Computed values

* Ag₈P in I4/mmm, Hᵢ⁰ defect, 27-atom cell, Ag-rich: HSE06 (remark: doubtful: it includes the strain energy of another functional's geometry) E_f 0.73 eV